Simulation summary

Formula & Symmetry & Functional & Volume [Å³/atom] \\
\hline
NbWAl & Imma & MACE-MPA-0 (machine-learned potential) & 17 \\